cubic perovskite PbRbCl3 [Pm-3m, no. 221]; r2SCAN; net spin moment: 0.00 Bohr magnetons per atom
LiAcZrO4 [P4/nmm]; r2SCAN; net spin moment: 0.00 Bohr magnetons per atom
PbBr2 [Fm-3m, no. 225]; HSEsol; net spin moment: 0.00 Bohr magnetons per atom
Ag2Co2SnSe5 [C2]; r2SCAN; net spin moment: 0.00 Bohr magnetons per atom